First-principles data

1. CaIrS2O [Cmcm], under 2.5 GPa pressure: PBE theoretical band-gap energy 0.00 eV
2. Al2Zr2O7 [C2/m]: HSE06@PBE theoretical band-gap energy 5.54 eV
3. SnSiO4 [Cmmm]: GW (G0W0@PBE) theoretical band-gap energy 4.14 eV
4. ordered CsGeCl1.5Br1.5 [P-4m2], under 2 GPa pressure: HSE06 theoretical band-gap energy 0.99 eV